formula	symmetry	case	method	result
Ge1 La1 Zn3	Cmcm	-	r2SCAN	phonon energy ħω below which 50% of the resistivity ρ(77 K) arises 10 meV
Ba1 Cu1 O6 Se2	C2/c	-	r2SCAN	pressure coefficient dω/dp of the highest optical phonon 2.5 cm-1/GPa; −d ln ω_max/d ln V 0.11; lowest mode Grüneisen parameter γi, excluding modes below 50 cm-1 -0.15; bulk modulus B 36 GPa
Pt2 Sn1 Y1	P63/mmc	-	r2SCAN	phonon energy ħω below which 50% of the resistivity ρ(77 K) arises 11 meV
Mn1 Te5 Zn4	I-4	T = 300 K	r²SCAN+rVV10	median mean free path of heat-carrying phonons 420 nm; median group speed of heat-conducting phonon modes 2.1 km s⁻¹; thermal-conductivity-weighted median phonon lifetime 200 ps